First-principles data

## Al3Os2 in I4/mmm, compare: mixture
BEEF-vdW results
E_f (BEEF-vdW): -0.492 eV/atom
Bayesian error estimate for the energy of formation (BEEF-vdW): 0.090 eV/atom
ensemble error estimate for the energy with respect to the mixture of competing phases: 23 meV/atom
share of ensemble functionals that energetically favor it over the mixture of competing phases: 27 %

## Co4Fe5Ge in C2/m, compare: elements
BEEF-vdW results
E_f (BEEF-vdW): -0.116 eV/atom
Bayesian error estimate for the energy of formation (BEEF-vdW): 0.047 eV/atom

## AgSc2Se in Cmcm, compare: mixture
BEEF-vdW results
E_f (BEEF-vdW): -0.860 eV/atom
Bayesian error estimate for the energy of formation (BEEF-vdW): 0.138 eV/atom
ensemble error estimate for the energy with respect to the mixture of competing phases: 23 meV/atom
share of ensemble functionals that energetically favor it over the mixture of competing phases: 2 %

## Ru3P2 in P-3m1, compare: mixture
BEEF-vdW results
E_f (BEEF-vdW): -0.475 eV/atom
Bayesian error estimate for the energy of formation (BEEF-vdW): 0.119 eV/atom
ensemble error estimate for the energy with respect to the mixture of competing phases: 37 meV/atom
share of ensemble functionals that energetically favor it over the mixture of competing phases: 70 %